DFT results

Formula & Symmetry & Functional & Formation enthalpy [eV/atom] \\
\hline
orthorhombic TlCaI3 (thallium calcium iodide) & Pnma & r²SCAN+rVV10 & -1.4 \\
orthorhombic CsHfF5 (cesium hafnium fluoride) & Cmm2 & PBE0 & -3.7 \\